Task: estimate the r2SCAN meta-GGA result for AuAgSr$_{2}$ (space group P2$_{1}$/m, No. 11).
Answer: G 16.9 GPa, Young modulus 43.8 GPa, Poisson's coefficient ν 0.30, theoretical density 6.55 g cm⁻³, bulk modulus B 36.1 GPa and A^U 0.21

Q: What does r2SCAN meta-GGA give for IrNb$_{2}$Hf (space group F-43m, No. 216)?
A: The cell volume per atom is 17.3 Å³/atom.

Q: What does r2SCAN+rVV10 give for PrFrTe$_{2}$ (space group R-3m, No. 166)?
A: The ΔE(VB1–VB2) is 0.00 eV.

Q: What does r2SCAN meta-GGA give for ScAg$_{3}$F$_{7}$ (space group Cm, No. 8)?
A: The cell volume per atom is 14.1 Å³/atom.